{"compound": "CaEuAlO4", "space_group": "I4mm", "method": "r2SCAN meta-GGA", "largest local moment [μ_B]": 6.00, "magnetization [T]": 0.87, "E(lowest non-FM order) − E(FM) [meV per magnetic atom]": 2}
{"compound": "Ti2VC2", "space_group": "C2/m", "method": "r2SCAN meta-GGA", "calculated bandgap energy [eV]": 0.00}
{"compound": "AuGaCl4", "space_group": "C2/m", "method": "rev-vdW-DF2", "net spin moment [Bohr magnetons per atom]": 0.00}
{"compound": "Cs2Mn2O3N", "space_group": "R3", "method": "r²SCAN+rVV10", "net spin moment [Bohr magnetons per atom]": 0.00}